Calculated properties

We ran r2SCAN+rVV10 on the reaction Ga(C2H5)3(g) → Ga(C2H5)2* + C2H5* (dissociative adsorption) at two bonded surface atoms (bare Ge and bare Ge) on otherwise H-covered Ge(110) (1.36 nm² cell) and found that its length of the newly formed Ga-Ge bond in the product is 2.45 Å and its length of the newly formed C-Ge bond in the product is 2.00 Å.